According to HSE06 ΔSCF on r2SCAN+rVV10 geometries, a surface Zn atom (bonded to 3 O, and to F of the adsorbate; 1.0 Å below the adsorbate-free surface's top heavy atom; Zn-O 1.92 to 1.97 Å, Zn-adsorbate F 1.97 Å) beside the adsorbed product of the step WF5* → WF4* + F* (earlier: WF6 dissociates at its bond to F) on bare w-ZnO(101̄0) (coverage 0.75 per nm²) (remark: its lab check passed, but had no case like this; its calibration, in a metal, may not carry over; the product may have lower forms) has a Zn 2p3/2 BE (vs. E_vac of the adsorbate-free surface, one-point calibration to experiment) of 1027.06 eV.